DFT results

Q: What does PBE give for a freestanding sheet of CdGeI6 (under an in-plane biaxial strain of +0.8%)?
A: The ionization potential is 5.98 eV.

Task: estimate the PBEsol result for a freestanding sheet of SnW2S5Se (remark: doubtful).
Answer: ionization potential 5.53 eV

Q: What does revTPSS give for a sheet of PtSn2S6?
A: The ionization potential is 6.44 eV.

Q: What does LDA give for a freestanding sheet of GeSb2Te4 (remark: doubtful)?
A: The ionization potential is 4.77 eV.

Task: estimate the HSE06 result for a freestanding sheet of CdH2O2.
Answer: ionization potential 5.42 eV

Q: What does PBE give for a sheet of SnSe (remark: doubtful: the cell's symmetry or starting geometry may have kept it from a lower structure)?
A: The ionization potential is 4.43 eV.

Task: estimate the PBE result for a sheet of Mo2SeS3 (+1.6% uniaxial strain along a shortest lattice vector, other dimensions held).
Answer: ionization potential 5.64 eV

Task: estimate the HSE06@PBE result for a freestanding sheet of GeTe (under an in-plane biaxial strain of +1%).
Answer: ionization potential 4.53 eV

Task: estimate the SCAN result for a sheet of WSSe (+2% biaxial strain in its plane) (remark: doubtful).
Answer: ionization potential 5.92 eV

Q: What does HSEsol give for a freestanding sheet of SnSe2?
A: The ionization potential is 6.64 eV.

Task: estimate the HSE06 result for a freestanding sheet of Pt3S3Te2Se (under an in-plane biaxial strain of -1%) (remark: doubtful).
Answer: ionization potential 5.44 eV

Q: What does PBE give for a freestanding sheet of MoWSeS2Te (uniaxial Δa/a0 = -0.8%, with a the shortest lattice vector) (remark: doubtful)?
A: The ionization potential is 5.80 eV.